DFT results

Task: estimate the GGA-PBEsol result for HfZrO4 [I41/a].
Answer: atomic volume 10.9 Å3/atom

Task: estimate the EAM (force field) result for FePd<sub>2</sub>Ni<sub>4</sub> [No. 12].
Answer: atomic volume 12.3 Å3/atom

Q: What does GGA-PBEsol give for Pb3S2Se [I4/mmm]?
A: The atomic volume is 26.6 Å3/atom.

Q: What does MACE-MPA-0 (machine-learned potential) give for AuReO<sub>4</sub> [No. 88]?
A: The atomic volume is 15.4 Å3/atom.